| Crystal | Symmetry | Case | Functional | Remark | Result |
|---|---|---|---|---|---|
| amorphous 5:1:3 indium-gallium-zinc oxide | - | In atom (with a share of the trapped electrons; neighbours O at 2.07, 2.17, 2.21 and 2.23 Å; nearest metal Zn at 3.04 Å; 1.83 Å from the defect) at an O vacancy with one H 3.8 Å away (charge -1; as H on metal; the missing O was bonded to 1 Ga and 2 Zn; the metals nearest to the vacant site are In at 1.6 Å, In at 1.8 Å, Zn at 1.9 Å, Zn at 3.5 Å and In at 3.6 Å) | LAK ΔSCF on r²SCAN geometries | not checked against measurements; a learned potential made the glass; it may ionize in a larger cell; metals trap two of the electrons, and in HSE06 such forms are almost never as stable as charge +1; without the cell's charged background, about 0.2 eV higher per unit of positive charge | ΔEB(In 3d) with respect to the pristine-film In average -0.61 eV |
| subsurface interstitial N under the Si/Ti-terminated Ti5Si3(0001) surface | - | the most weakly bound atom of an adsorbed layer of 4.2 N atoms/nm² (2 per cell), with the others left on the surface, most stable site up to 2.15 Å deep | RPBE on rescaled rev-vdW-DF2 geometries | the same calculation in rev-vdW-DF2 missed its lab check on pure metals; reference state: metastable, as a structure with one of the layer's atoms under the surface lies lower | relative energy vs. surface N -2.25 eV |
| RhCl(CO) adsorbed on Si-terminated MnP-type RhSi(011) (axes b < a < c) precovered with 3.8 Cl per nm² | - | simulation cell of 1.58 nm² in the surface plane | optB88-vdW//rev-vdW-DF2 | the same calculation in rev-vdW-DF2 missed its lab check on clean surfaces; an adsorbed state may be short-lived | ΔΔE_ads vs. clean surface (positive = weaker binding) 0.12 eV |
| unsupported (0001) nanosheet of 6 cation layers taken from the wurtzite polymorph of ZnO (P6_3mc) | - | 1 each of Cl⁻ and H⁺ adsorbed on the positive and negative surfaces, respectively, per 2×2 cell of 36 Å² | LDA on r²SCAN+rVV10 geometries | not checked against measurements; unsure, as the film's gap is nearly or fully closed in r2SCAN+rVV10; includes the effect of the field from its faces' net charge | slab energy in excess of the bulk crystal and free HCl at 0 K, divided by the total area of both surfaces 0.739 J m-2; E − E(bulk P63mc wurtzite + free HCl) at 0 K 139.0 meV per cation |
| gas-phase ligand exchange between TiF₄ and GeH₄ to form TiHF₃ and GeH₃F | - | - | PW6B95-D3(BJ)//ωB97X-D3(BJ) | not checked against measurements; the saddle lies below the separated products | singlet TS enthalpy relative to isolated reactants (T = 298 K) 132.7 kJ mol⁻¹ |
| TaN | P6̄m2 | Ir-on-Ta substitution (Ir_Ta) | optB86b-vdW on r²SCAN geometries | not checked against measurements; may not be converged with the cell's size | heat of solution of iridium (references: bulk Ir and bulk Ta) 4.87 eV |
| SiO₂(101) (α-cristobalite, 4.9 single silanols/nm²) | - | band of the bend of OH bonded to Hf and Si (mixed with the Si-O stretch of O bonded to Hf and Si; one mode per cell) at the reacting site after the step O-HfCl2(OH)* + H2O → O-HfCl(OH)2* + HCl (earlier: HfCl4 binds at O-H and loses Cl as HCl, then H2O replaces the grafted group's Cl with OH, releasing HCl), lateral cell size 1.6 nm² | rev-vdW-DF2 | such values missed their lab check in r2SCAN+rVV10; the product may have lower forms | band position (harmonic approximation) 1017 cm-1 |
| BN | F-43m | Ni on B's site, charge +1, spin 1, about Cs symmetry, nucleus: Ni with 4 N at 1.77 Å, part of the defect and with the most spin | HSE06 | not checked against measurements | eQV_zz/h for ⁶¹Ni 50.7 MHz; η 0.15 |